1. ordered In0.4Ga0.6P0.2Sb0.8 (11-20) surface [R3m, rhombohedral], slab thickness = 6.5 Å: r²SCAN specific surface energy 0.46 J m⁻²